Simulation summary

| crystal | symmetry | system | functional | result |
|---|---|---|---|---|
| CaSnS2 (calcium tin sulfide) | P4/mmm | - | vdW-DF-cx | bulk modulus K 59 GPa |
| Zr4C2AsSe | P-6m2 | - | GAM | volume 16.5 A^3/atom |
| BaMg2Si2O7 | C2/c | +2% strain applied along the [100] axis | AK13 | direction-averaged optical dielectric constant 2.537; orientationally averaged refractive index in the long-wavelength limit 1.593 |
| CSe2 (carbon diselenide) | Cmce | - | HSE12s | absorption edge at α = 10 μm⁻¹ 2.990 eV; reflectance (589 nm) 20.82 %; index of refraction at 589 nm 2.678; extinction coefficient at 589 nm 0.000; index of refraction at 193 nm 1.657; extinction coefficient at 193 nm 0.644 |
| V-Co compound V7Co | I4/mmm | - | MACE-MPA-0 (machine-learned potential) | elastic modulus C44 45.78 GPa; Poisson's ratio (Hill) 0.378; isotropic aggregate V_P 6.457 km s⁻¹; speed of sound (shear waves, polycrystal) 2.857 km s⁻¹; Debye temperature derived from elastic moduli 408.6 K |
| C4H20Cl6Ir2O6 | P-1 | +1.6% biaxial strain in the (001) plane, other dimensions held | r2SCAN+D3(BJ) | average nearest-neighbour interatomic distance 1.291 angstrom; minimum first-shell coordination distance d_min of H 0.978 angstrom; longest H–neighbour distance in the first coordination sphere 1.090 angstrom |
| ordered AgInSe1.25S0.75 | P1 | under biaxial strain of +1% in the (001) plane | PBEsol | volume 26.2 A^3/atom |
| Zr2MoGe6 (zirconium molybdenum germanide) | C222 | - | LDA | DOS within ~0.2 eV of E_F 0.277 states/eV per atom |